Calculated properties

r2SCAN+rVV10 predicts that C12H13F3N2O5 (space group P1) has an electron effective mass along [100] of 1.3 m0 and a m_e* at 12° from the (010) plane normal of 14 m0.